DFT results

formula, case, method, remark, energy of the substitutional Ru above the most stable state of Ru there [eV], energy of the pair of substitutional Ru and a vacancy on Cu sites above the most stable state of Ru there [eV]
Ru diffusion along the coincidence interface of Cu(111) with N-terminated WC-type TaN(0001), "matched at 4:3 surface cells, rotated by 30°, TaN strained by -0.6% and -0.6%", RPBE, the same calculation in r2SCAN missed its lab check; an idealized interface, 0.00, 0.18